We ran PBE+D4 on caesium bismuth bromide perovskite (+3% uniaxial strain along [1-100]) and found that its average electron effective mass is 0.39 m₀. When hexagonal gallium(III) phosphide (+1.6% uniaxial strain along [11-20]) is calculated with PBE, the average electron effective mass is 0.17 m₀. In the lab, GaP (F-43m) shows an electron mass of 0.25 m_e (n-type, cyclotron mass, B along [100], pulsed-field cyclotron resonance). We ran LDA on LaY5Al2O12 (Cm, monoclinic) (+3.38% shear strain between [001] and [010]) and found that its average electron effective mass is 0.49 m₀. When ordered Sn0.5Ge0.5O2 (F-43m, cubic) is calculated with MS2, the average electron effective mass is 0.27 m₀. We ran rSCAN on aphthitalite (K1.5Na0.5SO4) and found that its average electron effective mass is 0.51 m₀. We ran PBE on SnSi5C6 (P3m1, trigonal) (-1.6% biaxial strain in the (0001) plane) and found that its average electron effective mass is 0.51 m₀. We ran r2SCAN on ZnSnO2 (P4mm, tetragonal) (remark: doubtful) and found that its average electron effective mass is 0.32 m₀. We ran PBE on PbGe3SeSTe2 (Pm) and found that its average electron effective mass is 0.20 m₀.